amorphous InGaZnO4 of low density (4.75 g/cm³), In atom (bonded to 5 O at 2.02 to 2.38 Å), defect-free, quenched sample 3 | HSE06 on r2SCAN geometries (remark: such values missed their lab check, which had only other elements; a learned potential made the glass) | quadrupole coupling C_Q of ¹¹⁵In: -387 MHz